Q: What does r2SCAN+rVV10 give for a surface F atom (bonded to Al; 0.1 Å below the adsorbate-free surface's top heavy atom; one of 5 alike) beside intact adsorbed pyridine on AlN(0001) with 3/4 ML of F (1 ML = one per top-layer Al atom) (at a coverage of 1.00/nm²) (remark: the slab has an unscreened polarization field; a bond of the surface opens)?
A: The d_F-Al is 1.66 Å.